DFT results

cubic Al (Fm-3m), brittle cleavage along a (111) sheet of Se solutes occupying Al lattice sites, Γ_Se = 3.63 nm⁻² (1 per 4 primitive 2D cells), cell charge q = 0, cleaved between atomic planes spaced by 2.30 Å
functional: PBEsol on rescaled r2SCAN geometries
remark: the same calculation in r2SCAN missed its lab check
relaxed ΔW_sep per Se atom (bulk-to-surface E_seg, negative if embrittling): -1.47 eV
relative change in relaxed cleavage energy compared with the pristine crystal: -43.1 %